According to r²SCAN, K₃AgCd₂F₉ [No. 164] has a magnetisation of 0.047 T and a spin polarisation at Fermi level of -100 %.
According to r²SCAN, VCo₂Pt₆ [No. 12] has a magnetisation of 0.31 T and a spin polarisation at Fermi level of -44 %.
According to r²SCAN, Ba₁₂Ag₆Zn [No. 204] has a magnetisation of 0.032 T and a spin polarisation at Fermi level of -1 %.
According to r²SCAN, KNa₂NpF₆ [No. 146] has a magnetisation of 0.29 T.
At the r2SCAN+rVV10 level, C₂₂H₃₄MnN₆O₁₂ [No. 2] shows a magnetisation of 0.090 T.
At the r²SCAN level, NiIr₂Cu [No. 12] shows a magnetisation of 0.34 T and a spin polarisation at Fermi level of -9 %.
According to r²SCAN, YCo₂GeP [No. 107] has a magnetisation of 0.22 T and a spin polarisation at Fermi level of 10 %.
At the r²SCAN level, Ru₅RhGa₆ [No. 71] shows a magnetisation of 0.034 T and a spin polarisation at Fermi level of -18 %.